[phonons alone in r2SCAN, at 300 K] In2NiCa (Cmcm, #63): mean free path of electrons at 300 K in r2SCAN, with any correction for spin-orbit coupling = 10.5 nm, phonon-limited resistivity at 300 K in r2SCAN, with any correction for spin-orbit coupling = 14.86 μΩ cm
[phonons alone in r2SCAN, at 300 K] Cu7Ni (Fm-3m, #225): mean free path of electrons at 300 K in r2SCAN, with any correction for spin-orbit coupling = 38.1 nm, phonon-limited resistivity at 300 K in r2SCAN, with any correction for spin-orbit coupling = 2.78 μΩ cm
[phonons alone in r2SCAN, at 300 K] Zr2O (P-3m1, #164): mean free path of electrons at 300 K in r2SCAN, with any correction for spin-orbit coupling = 7.3 nm, phonon-limited resistivity at 300 K = 23.88 μΩ cm
[phonons alone in r2SCAN, at 300 K] Cu3BSe4 (I-42m): mean free path of electrons at 300 K in r2SCAN, with any correction for spin-orbit coupling = 7.6 nm, phonon-limited resistivity at 300 K in r2SCAN, with any correction for spin-orbit coupling = 32.47 μΩ cm
[phonons alone in r2SCAN, at 300 K] Sc3LiO4 (Pm-3m, #221): mean free path of electrons at 300 K in r2SCAN, with any correction for spin-orbit coupling = 8.6 nm, phonon-limited resistivity at 300 K in r2SCAN, with any correction for spin-orbit coupling = 14.93 μΩ cm
[the Boltzmann equation for a metal (on r2SCAN's electron-phonon coupling, with PBEsol's spin-orbit correction)] Ta4SiB (P4/mcc, #124): mean free path of electrons at 300 K in r2SCAN, with any correction for spin-orbit coupling = 7.0 nm, phonon-limited resistivity at 300 K in r2SCAN, with any correction for spin-orbit coupling = 28.51 μΩ cm, resistivity at 300 K of a square wire 8 nm wide in r2SCAN, with any correction for spin-orbit coupling = 25.7 μΩ cm, Drude lifetime of the electrons at 300 K = 14.0 fs, ratio of the highest to the lowest resistivity by direction in r2SCAN, with any correction for spin-orbit coupling = 2.43, phonon-limited resistivity at 300 K along the best direction in r2SCAN, with any correction for spin-orbit coupling = 17.34 μΩ cm
[the Boltzmann equation for a metal (on r2SCAN's electron-phonon coupling, with PBEsol's spin-orbit correction)] Hf2Sc3N4 (C2/m, #12): mean free path of electrons at 300 K in r2SCAN, with any correction for spin-orbit coupling = 5.1 nm, phonon-limited resistivity at 300 K = 54.61 μΩ cm, resistivity at 300 K of a square wire 8 nm wide in r2SCAN, with any correction for spin-orbit coupling = 68.4 μΩ cm, Drude lifetime of the electrons at 300 K in r2SCAN, with any correction for spin-orbit coupling = 10.7 fs, ratio of the highest to the lowest resistivity by direction in r2SCAN, with any correction for spin-orbit coupling = 1.49, phonon-limited resistivity at 300 K along the best direction in r2SCAN, with any correction for spin-orbit coupling = 46.08 μΩ cm
[the Boltzmann equation for a metal (on r2SCAN's electron-phonon coupling, with PBEsol's spin-orbit correction)] Sc4Sb3Se (Cmmm, #65): mean free path of electrons at 300 K in r2SCAN, with any correction for spin-orbit coupling = 11.5 nm, phonon-limited resistivity at 300 K in r2SCAN, with any correction for spin-orbit coupling = 22.51 μΩ cm, resistivity at 300 K of a square wire 8 nm wide in r2SCAN, with any correction for spin-orbit coupling = 38.4 μΩ cm, Drude lifetime of the electrons at 300 K in r2SCAN, with any correction for spin-orbit coupling = 18.2 fs, ratio of the highest to the lowest resistivity by direction in r2SCAN, with any correction for spin-orbit coupling = 1.07, phonon-limited resistivity at 300 K along the best direction in r2SCAN, with any correction for spin-orbit coupling = 21.59 μΩ cm
[phonons alone in r2SCAN, at 300 K] RuB (P-6m2, #187): mean free path of electrons at 300 K in r2SCAN, with any correction for spin-orbit coupling = 16.7 nm, phonon-limited resistivity at 300 K in r2SCAN, with any correction for spin-orbit coupling = 6.58 μΩ cm
[phonons alone in r2SCAN, at 300 K] Sc5SeS5 (C2/m, #12): mean free path of electrons at 300 K in r2SCAN, with any correction for spin-orbit coupling = 5.9 nm, phonon-limited resistivity at 300 K in r2SCAN, with any correction for spin-orbit coupling = 32.14 μΩ cm
[the Boltzmann equation for a metal (on r2SCAN's electron-phonon coupling, with PBEsol's spin-orbit correction)] Cd2Au4Ca (I4/mmm, #139): mean free path of electrons at 300 K in r2SCAN, with any correction for spin-orbit coupling = 12.3 nm, phonon-limited resistivity at 300 K in r2SCAN, with any correction for spin-orbit coupling = 15.38 μΩ cm, resistivity at 300 K of a square wire 8 nm wide in r2SCAN, with any correction for spin-orbit coupling = 32.3 μΩ cm, Drude lifetime of the electrons at 300 K = 11.5 fs, ratio of the highest to the lowest resistivity by direction in r2SCAN, with any correction for spin-orbit coupling = 1.42, phonon-limited resistivity at 300 K along the best direction in r2SCAN, with any correction for spin-orbit coupling = 13.87 μΩ cm
[the Boltzmann equation for a metal (on r2SCAN's electron-phonon coupling, with PBEsol's spin-orbit correction)] L12 Au3Li: mean free path of electrons at 300 K in r2SCAN, with any correction for spin-orbit coupling = 18.9 nm, phonon-limited resistivity at 300 K in r2SCAN, with any correction for spin-orbit coupling = 9.65 μΩ cm, Drude lifetime of the electrons at 300 K in r2SCAN, with any correction for spin-orbit coupling = 14.6 fs, ratio of the highest to the lowest resistivity by direction in r2SCAN, with any correction for spin-orbit coupling = 1.00, phonon-limited resistivity at 300 K along the best direction in r2SCAN, with any correction for spin-orbit coupling = 9.65 μΩ cm
[the Boltzmann equation for a metal (on r2SCAN's electron-phonon coupling, with PBEsol's spin-orbit correction)] PdIrCa2P2 (Pmc21, #26): mean free path of electrons at 300 K in r2SCAN, with any correction for spin-orbit coupling = 2.3 nm, phonon-limited resistivity at 300 K in r2SCAN, with any correction for spin-orbit coupling = 128.21 μΩ cm, resistivity at 300 K of a square wire 8 nm wide in r2SCAN, with any correction for spin-orbit coupling = 98.0 μΩ cm, Drude lifetime of the electrons at 300 K in r2SCAN, with any correction for spin-orbit coupling = 6.7 fs, ratio of the highest to the lowest resistivity by direction in r2SCAN, with any correction for spin-orbit coupling = 2.42, phonon-limited resistivity at 300 K along the best direction in r2SCAN, with any correction for spin-orbit coupling = 81.31 μΩ cm
[phonons alone in r2SCAN, at 300 K] Nb3B4 (Immm, #71): mean free path of electrons at 300 K in r2SCAN, with any correction for spin-orbit coupling = 11.4 nm, phonon-limited resistivity at 300 K = 9.78 μΩ cm [observed: resistivity 34 μΩ cm (298 K)]
[phonons alone in r2SCAN, at 300 K] Sc4As3Se (Cmmm): mean free path of electrons at 300 K in r2SCAN, with any correction for spin-orbit coupling = 14.3 nm, phonon-limited resistivity at 300 K in r2SCAN, with any correction for spin-orbit coupling = 16.50 μΩ cm
[phonons alone in r2SCAN, at 300 K] Rh12SrB6 (R-3m, #166): mean free path of electrons at 300 K in r2SCAN, with any correction for spin-orbit coupling = 3.1 nm, phonon-limited resistivity at 300 K in r2SCAN, with any correction for spin-orbit coupling = 53.29 μΩ cm
[the Boltzmann equation for a metal (on r2SCAN's electron-phonon coupling, with PBEsol's spin-orbit correction)] Sc5GeTe5 (C2/m): mean free path of electrons at 300 K in r2SCAN, with any correction for spin-orbit coupling = 10.3 nm, phonon-limited resistivity at 300 K in r2SCAN, with any correction for spin-orbit coupling = 37.28 μΩ cm, resistivity at 300 K of a square wire 8 nm wide in r2SCAN, with any correction for spin-orbit coupling = 56.1 μΩ cm, Drude lifetime of the electrons at 300 K in r2SCAN, with any correction for spin-orbit coupling = 20.8 fs, ratio of the highest to the lowest resistivity by direction in r2SCAN, with any correction for spin-orbit coupling = 1.21, phonon-limited resistivity at 300 K along the best direction in r2SCAN, with any correction for spin-orbit coupling = 33.94 μΩ cm
[phonons alone in r2SCAN, at 300 K] Y4GeS3 (R-3m, #166): mean free path of electrons at 300 K in r2SCAN, with any correction for spin-orbit coupling = 7.8 nm, phonon-limited resistivity at 300 K in r2SCAN, with any correction for spin-orbit coupling = 41.23 μΩ cm
[phonons alone in r2SCAN, at 300 K] Zn3Ni (I4/mmm, #139): mean free path of electrons at 300 K in r2SCAN, with any correction for spin-orbit coupling = 12.9 nm, phonon-limited resistivity at 300 K = 8.86 μΩ cm
[phonons alone in r2SCAN, at 300 K] BaMg2Si2 (I4/mmm): mean free path of electrons at 300 K in r2SCAN, with any correction for spin-orbit coupling = 10.5 nm, phonon-limited resistivity at 300 K in r2SCAN, with any correction for spin-orbit coupling = 64.88 μΩ cm
[phonons alone in r2SCAN, at 300 K] Zr3GeO (Cmcm, #63): mean free path of electrons at 300 K in r2SCAN, with any correction for spin-orbit coupling = 6.9 nm, phonon-limited resistivity at 300 K = 41.74 μΩ cm
[phonons alone in r2SCAN, at 300 K] Rh3Ca2P (R-3m, #166): mean free path of electrons at 300 K in r2SCAN, with any correction for spin-orbit coupling = 5.0 nm, phonon-limited resistivity at 300 K = 36.50 μΩ cm
[phonons alone in r2SCAN, at 300 K] ScYS2 (R-3m, #166): mean free path of electrons at 300 K in r2SCAN, with any correction for spin-orbit coupling = 3.3 nm, phonon-limited resistivity at 300 K in r2SCAN, with any correction for spin-orbit coupling = 30.61 μΩ cm
[phonons alone in r2SCAN, at 300 K] CrB-type YGe: mean free path of electrons at 300 K in r2SCAN, with any correction for spin-orbit coupling = 7.5 nm, phonon-limited resistivity at 300 K in r2SCAN, with any correction for spin-orbit coupling = 28.23 μΩ cm